Computed values

Task: estimate the optB88-vdW//r2SCAN+rVV10 result for the reaction O-H* + Ru(acac)3 → O-Ru(acac)2* + Hacac (Ru(acac)3 = tris(acetylacetonato)ruthenium) on amorphous WO3 with 4.1 OH/nm² (model of the native oxide on W) (cell footprint 1.46 nm²) (remark: not checked against measurements; one patch of a glass that a learned potential made).
Answer: ΔE, separated reactants → separated products -1.45 eV

Task: estimate the optB88-vdW//rev-vdW-DF2 result for CHOH* dissociation to COH* + H* over the hexagonal MoSi2(10-11) surface with Si termination (remark: not checked against measurements).
Answer: Δ_rE for separately adsorbed species 0.09 eV

Q: What does r2SCAN+rVV10 give for the reaction Hf-O + HCl → Hf-Cl + H-O of one molecule with one Hf-O bond in non-crystalline HfO2 (one bond chosen as representative, 2.1 Å long, coordination 7 O at the attacked Hf and 3 Hf at the leaving O, angles to the bond at that O 110° and 118°) (remark: this method missed its lab check on reaction energies; a learned potential made the glass; other bonds change too; the search is unsure in glasses with a metal; the molecule falls apart with no barrier; the attacked bond doesn't fully break)?
A: The overall reaction energy from the free gas molecule and guest-free glass to the product (negative if downhill) is 1.49 eV.

Q: What does optB88-vdW//rev-vdW-DF2 give for the reaction Al(C2H5)2(dmap)* → Al(C2H5)(dmap)* + C2H5* on Al/Ni-terminated NiAl(110) (dmap: 1-dimethylamino-2-propoxide) (remark: this method puts whole depositions too far uphill)?
A: The Δ_rE for separately adsorbed species is 0.01 eV.

Task: estimate the rev-vdW-DF2//r2SCAN+rVV10 result for the reaction O-H* + Si(nBu)(OH)3 → O-Si(nBu)(OH)2* + H2O (Si(nBu)(OH)3 = butyltrihydroxysilane) on methylated amorphous SiO2 (a model of SiOCH), with 2.8 Si-CH3 and 1.4 OH per nm² (1.45 nm² cell) (remark: not checked against measurements; one patch of a glass that a learned potential made; the slab may have a lower form).
Answer: E(adsorbed products) − E(separated reactants) -0.65 eV, ΔE, separated reactants → separated products -0.41 eV, overall energy change from isolated reactants to isolated products (with annealing of the surface) -0.55 eV and by-product desorption energy 0.24 eV

Q: What does r2SCAN on r2SCAN+rVV10 geometries give for the reaction B-O + H2 → B-H + H-O of one molecule with one B-O bond in Si28B6P4O75 glass (a borophosphosilicate with Si, B and P in the atomic proportions 14:3:2) (one scissile bond (1.37 Å, chosen for a low TS), attacked B center bound to 3 O, leaving-group O to 1 B and 1 Si at 129° to the scissile bond) (remark: the same calculation in r2SCAN+rVV10 missed its lab check on reaction energies; the glass is a bond-switching model)?
A: The overall reaction energy from the free gas molecule and guest-free glass to the product (negative if downhill) is 0.53 eV.

Q: What does rev-vdW-DF2//r2SCAN+rVV10 give for the reaction SnCl4(g) → SnCl3* + Cl* (dissociative adsorption) at the two atoms of one dimer (bare Ge and bare Ge) on otherwise H-saturated Si(001)(2×1) (cell cross-section 2.36 nm² parallel to the surface) (remark: not checked against measurements)?
A: The energy of the product relative to the separated reactants is -2.45 eV.

Task: estimate the rev-vdW-DF2 result for the reaction TaCl5* + AlH2* → TaCl4* + AlH2Cl* on Al-terminated Al3Ta(110) (remark: this method puts whole depositions too far uphill; the program warned about an electronic state).
Answer: Δ_rE for separately adsorbed species -1.50 eV

Task: estimate the RPBE//rev-vdW-DF2 result for the reaction Co(CH2CHCH2)(CO)3* + O* → Co(CH2CHCH)(CO)3* + OH* on Co(0001) (remark: this method puts whole depositions too far uphill).
Answer: Δ_rE for separately adsorbed species 0.02 eV

Q: What does RPBE//r2SCAN+rVV10 give for the reaction O-H* + O-AlMe2* → (O)2AlMe* + CH4 (later ligand exchange; following O-H* + AlMe3 → O-AlMe2* + CH4; the grafted Al is bonded to one O and one OH of the surface) on amorphous InGaZnO4 with 6.9×10¹⁴ OH/cm² (cell cross-section 1.16 nm² parallel to the surface) (remark: not checked against measurements; one patch of a glass that a learned potential made)?
A: The energy of reaction to the separated products is -0.65 eV, the energy of reaction to the adsorbed products (desorption not included) is -0.56 eV and the product desorption energy is -0.10 eV.

Q: What does r2SCAN+rVV10//rev-vdW-DF2 give for the reaction HCOOH* → CHOH* + O* on Ru(0001) (remark: not checked against measurements)?
A: The Δ_rE for separately adsorbed species is -0.76 eV.

Q: What does r2SCAN+rVV10//rev-vdW-DF2 give for CH3CH2CH2_ad → CH3CH2CH_ad + H_ad on IrSi (011) (Si-terminated, axes b < a < c) (remark: not checked against measurements)?
A: The Δ_rE for separately adsorbed species is 0.32 eV.

Q: What does RPBE//r2SCAN+rVV10 give for the reaction SiH2(g) → SiH2* (addition to dangling bonds; the Si atom bridges the two sites) at the two atoms of one dimer (bare Ge and bare Ge) on 2×1 reconstruction of the clean Ge(001) surface (cell cross-section 2.56 nm² parallel to the surface) (remark: not checked against measurements; a structure isn't fully relaxed)?
A: The energy of the product relative to the separated reactants is -2.31 eV.

Q: What does optB88-vdW//rev-vdW-DF2 give for the surface reaction CH3CH(ads) + O(ads) → CH2CH(ads) + OH(ads) on W(110) (remark: not checked against measurements)?
A: The Δ_rE for separately adsorbed species is 0.52 eV.

Task: estimate the RPBE//rev-vdW-DF2 result for the AlI3 + CuI → AlI4 + Cu reaction with all species adsorbed on Al-terminated θ-CuAl2(001) (remark: this method puts whole depositions too far uphill; an adsorbate has partly split; the surface itself rearranges).
Answer: Δ_rE for separately adsorbed species 0.65 eV

Task: estimate the optB88-vdW//rev-vdW-DF2 result for the reaction Co(CH3CH(CH3)NCHCHNC(CH3)CH3)* → Co* + CH3CH(CH3)NCHCHNC(CH3)CH3* on Al/Co-terminated CoAl(110) (remark: this method puts whole depositions too far uphill; the program warned about an electronic state).
Answer: Δ_rE for separately adsorbed species -0.23 eV

Q: What does RPBE//rev-vdW-DF2 give for AlI_ads → Al_ads + I_ads on the (111) surface of molybdenum (remark: this method puts whole depositions too far uphill)?
A: The Δ_rE for separately adsorbed species is -0.56 eV.

Q: What does r2SCAN+rVV10//rev-vdW-DF2 give for the reaction Ti(N(CH3)2)(NH)* → Ti(N(CH3)2)* + NH* on N/Ti-terminated TiN(100) (remark: this method puts whole depositions too far uphill)?
A: The Δ_rE for separately adsorbed species is 2.34 eV.

Q: What does rev-vdW-DF2 give for the reaction HCOOH* → HCOO* + H* on Ni(111) (remark: not checked against measurements)?
A: The Δ_rE for separately adsorbed species is -0.71 eV.

Task: estimate the rev-vdW-DF2 result for the reaction cyclo[CCCCHCH]* → CCHCHCC* on Sc/Si-terminated ScSi(010) (axes c < a < b) (remark: not checked against measurements).
Answer: Δ_rE for separately adsorbed species 0.82 eV

Q: What does r2SCAN+rVV10//rev-vdW-DF2 give for the surface step Al(Me-amd)I2* → AlI2* + Me-amd* on the Al/Rh-terminated RhAl(110) surface (Me-amd: N,N'-dimethylacetamidinate) (remark: this method puts whole depositions too far uphill; a bond is so stretched that an adsorbate may be little more than its pieces; a pose with a barely broken bond is lower)?
A: The Δ_rE for separately adsorbed species is 1.26 eV.

Q: What does r2SCAN+rVV10 give for the reaction N-H* + MoF6 → N-MoF5* + HF on amorphous Si3N4 with 4.3 NH2 and 4.3 NH per nm² (1.16 nm² cell) (remark: not checked against measurements; its edge-sharing tetrahedra may be unusually reactive; one patch of a glass that a learned potential made; the slab has a lower form)?
A: The E(adsorbed products) − E(separated reactants) is -0.69 eV, the ΔE, separated reactants → separated products is -0.37 eV and the by-product desorption energy is 0.33 eV.

Q: What does optB88-vdW//rev-vdW-DF2 give for the SiCl3I(a) → SiCl3(a) + I(a) step on the C49-TiSi2(021) slab terminated by Si (bulk cell with a < c < b) (remark: not checked against measurements)?
A: The Δ_rE for separately adsorbed species is -1.40 eV.

Q: What does RPBE//r2SCAN+rVV10 give for the etch step (*Si)3SiCl + HCl(g) → (*Si)2SiCl2 + *SiH (HCl breaking the Si-Si back bond) on (111) surface of silicon with one Cl atop every top-layer Si atom (simulation cell with a 1.15 nm² cross-section parallel to the surface) (remark: not checked against measurements; other bonds change too)?
A: The E(product) − E(separated reactants) is 2.06 eV.

Task: estimate the r2SCAN+rVV10 result for the reaction H* + H* → H2(g) (recombinative desorption) at neighbouring atoms of two dimers in one row (Si-H and Si-H) on otherwise clean Si(001)-2×1, with one As atom in the nearest like top site that isn't bonded to the site (2.36 nm² cell) (remark: not checked against measurements; a bare dimer is flat rather than buckled in some state).
Answer: energy of reaction to the separated products 2.03 eV and energy of reaction to the adsorbed products (desorption not included) 2.14 eV

Task: estimate the RPBE//rev-vdW-DF2 result for the reaction Ti(C2H5)Br3* + H* → TiBr3* + C2H6* on Al-terminated Al3Ti(110) (remark: this method puts whole depositions too far uphill; the program warned about an electronic state).
Answer: Δ_rE for separately adsorbed species -0.88 eV

Q: What does ωB97M-V//r2SCAN+rVV10 with a CCSD(T) cluster correction give for the reaction H* + H* → H2(g) (recombinative desorption) at the two atoms of one dimer (Si-H and Si-H) on H-terminated Si0.75Ge0.25(001)-(2×1) at the in-plane lattice parameter of Si (−1.0% strain) (cell cross-section 2.36 nm² parallel to the surface) (remark: not checked against measurements; one random arrangement of the alloy)?
A: The energy of reaction to the separated products is 2.23 eV, the energy of reaction to the adsorbed products (desorption not included) is 2.18 eV and the product desorption energy is 0.05 eV.

Q: What does r2SCAN+rVV10//rev-vdW-DF2 give for the ring-opening step cyclo[CCHCHCHCH]* → CHCHCHCCH* on the Si-terminated NiSi2(111) surface (remark: not checked against measurements)?
A: The Δ_rE for separately adsorbed species is 0.75 eV.

Task: estimate the optB88-vdW//rev-vdW-DF2 result for the reaction NH3* + Br* → NH2* + HBr* on the Al/Sc-terminated Al3Sc(111) surface (remark: not checked against measurements).
Answer: Δ_rE for separately adsorbed species 1.44 eV

Q: What does RPBE//rev-vdW-DF2 give for the surface reaction O3_ads → O2_ads + O_ads on Ir(111) with 5.8 × 10¹⁴ cm⁻² of preadsorbed O (1.03 nm² of surface per periodic cell) (remark: not checked against measurements; an adsorbed state may be short-lived; it may split as it lands)?
A: The Δ_rE for separately adsorbed species is -1.60 eV.

Q: What does r2SCAN+rVV10 give for the reaction Ga (adatom) + Al (top layer) → Ga (top layer) + Al (adatom) (an adatom's exchange into the top layer) on clean AlN (11-20) (cell cross-section 1.07 nm² parallel to the surface) (remark: not checked against measurements)?
A: The ΔE_rxn is 1.79 eV.

Task: estimate the ωB97M-V//r2SCAN+rVV10 result for the reaction OH* + Hacac → acac* + H2O (Hacac = acetylacetone (enol)) on amorphous Al2O3 with 7.2 OH per 100 Å² of surface (cell footprint 1.11 nm²) (remark: not checked against measurements; one patch of a glass that a learned potential made; the slab has a lower form).
Answer: overall energy change from isolated reactants to isolated products (with annealing of the surface) -0.52 eV